N_O defect in amorphous InGaZnO4 with a low mass density of 5.24 g cm⁻³, O site, first coordination shell in the undefected structure: 2 Ga (1.86, 1.88 Å) + 1 Zn (2.04 Å)
functional: HSE06 (relaxed in HSE06)
remark: a learned potential made the glass; not checked against measurements, and a related check on crystals missed; the RPA puts such levels lower in energy; one site in one model
transition level (-/+) below Ec: 1.04 eV